* Ta2O5 [Pmmn], (010) surface, 19.7 Å film: PBE0@PBE E$_{vac}$ − E$_{VBM}$ 7.23 eV
* rutile-type ZrO2 [P42/mnm], (100) surface, 12.3 Å film: DFT-PBEsol E$_{vac}$ − E$_{VBM}$ 7.41 eV